DFT results

Task: estimate the HSE result for monoclinic MgZnHfTiN4 [P2/m, No. 10] (remark: doubtful: the cell and its end members may not have kept one structure).
Answer: alloy formation enthalpy from the P2/m parent compounds Mg2HfTiN4 and Zn2HfTiN4 -9.949 meV atom⁻¹